Simulation summary

[PBE0-D3(BJ)//ωB97X-D3(BJ)] gas-phase dissociative ionization e⁻ + Ni(CO)3(PMe3) → Ni(CO)3⁺ + PMe3 + 2 e⁻ (remark: not checked against measurements; the double hybrid and the other functionals disagree): thermochemical threshold energy at 0 K = 9.31 eV